Computed values

hybrid DFT (HSE06) run on cubic Y2O3 [Ia-3], N on O's site, charge +3, spin 1, about C1 symmetry, nucleus: Y with 5 O at 2.15 to 2.38 Å and 1 N at 2.45 Å, 2.45 Å from the atom with the most spin (remark: this charge is never the stable one; the isotropic part lacks core polarization) finished: ⁸⁹Y isotropic hyperfine coupling constant = 4.31 MHz, axial component b of the ⁸⁹Y hyperfine tensor (where A∥ = a + 2b) = -2.20 MHz